DFT results

- SrAu$_{4}$As$_{4}$ in I4/m, no. 87: r2SCAN density 9.379 g cm⁻³, mean nearest-neighbour (NN) spacing 2.567 angstrom, a 9.096 angstrom, unit-cell parameter c 5.029 angstrom, average As-site bond length (4 nearest neighbors) 2.578 angstrom
- RbKAuP in P2$_{1}$/m, no. 11: HSE06 density 4.845 g cm⁻³, mean nearest-neighbour (NN) spacing 2.902 angstrom, a 6.210 angstrom, lattice constant b 6.366 angstrom, unit-cell parameter c 6.391 angstrom, β (conventional cell) 107.0 degrees
- PbZnO$_{2}$ in P4mm, no. 99: r2SCAN+rVV10 density 7.370 g cm⁻³, mean nearest-neighbour (NN) spacing 2.137 angstrom, a 3.972 angstrom, unit-cell parameter c 13.05 angstrom, average Pb-site bond length (4 nearest neighbors) 2.322 angstrom
- B$_{2}$AsSb in Aem2, no. 39: r2SCAN density 5.725 g cm⁻³, mean nearest-neighbour (NN) spacing 2.121 angstrom, a 7.119 angstrom, lattice constant b 7.107 angstrom, unit-cell parameter c 10.01 angstrom, average B-site bond length (4 nearest neighbors) 2.178 angstrom
- copper(II) hexafluorozirconate (CuZrF$_{6}$) in R$\bar{3}$, no. 148: r2SCAN+D3(BJ) density 4.163 g cm⁻³, mean nearest-neighbour (NN) spacing 2.002 angstrom, a 5.126 angstrom, unit-cell parameter c 14.13 angstrom, closest interatomic contact involving copper 2.000 angstrom
- La$_{3}$In$_{2}$Ge$_{4}$ in C2/m, no. 12: r2SCAN density 6.835 g cm⁻³, mean nearest-neighbour (NN) spacing 2.835 angstrom, a 12.11 angstrom, lattice constant b 4.336 angstrom, unit-cell parameter c 9.477 angstrom, β (conventional cell) 113.8 degrees
- Ca$_{2}$AlNbO$_{6}$ in Fm$\bar{3}$m, no. 225: HSE06 density 4.382 g cm⁻³, mean nearest-neighbour (NN) spacing 2.050 angstrom, a 7.656 angstrom, average Ca-site bond length (12 nearest neighbors) 2.707 angstrom
- Hf$_{4}$Fe$_{3}$Pt in Pmmm, no. 47: PBEsol density 14.24 g cm⁻³, mean nearest-neighbour (NN) spacing 2.684 angstrom, a 3.174 angstrom, lattice constant b 4.486 angstrom, unit-cell parameter c 8.818 angstrom, average Pt-site bond length (14 nearest neighbors) 2.940 angstrom
- SrCu$_{2}$GeO$_{4}$ in P3$_{2}$21, no. 154: r2SCAN density 5.647 g cm⁻³, mean nearest-neighbour (NN) spacing 1.922 angstrom, a 5.252 angstrom, unit-cell parameter c 12.98 angstrom, average O-site bond length (3 nearest neighbors) 2.023 angstrom
- GaAl2B2P5 in R3m: r2SCAN density 2.962 g cm⁻³, mean nearest-neighbour (NN) spacing 2.139 angstrom, a 3.605 angstrom, unit-cell parameter c 44.87 angstrom, mean first-shell distance ⟨R⟩ for the P site 2.215 angstrom
- Mo$_{12}$Al$_{3}$Ir in Fm$\bar{3}$, no. 202: r2SCAN density 9.688 g cm⁻³, mean nearest-neighbour (NN) spacing 2.538 angstrom, a 9.922 angstrom, average Al-site bond length (12 nearest neighbors) 2.771 angstrom
- MnNbZn6 in P4/mmm: r2SCAN density 7.819 g cm⁻³, mean nearest-neighbour (NN) spacing 2.684 angstrom, a 3.929 angstrom, unit-cell parameter c 7.429 angstrom, average Mn-site bond length (12 nearest neighbors) 2.702 angstrom